Simulation summary

lutetium aluminum garnet (Lu3Al5O12), oxygen monovacancy (VO) by the study of a defect (r2SCAN, against HSE06's band edges) => O vacancy formation energy under O-poor conditions with the Fermi level at mid-gap 0.55 eV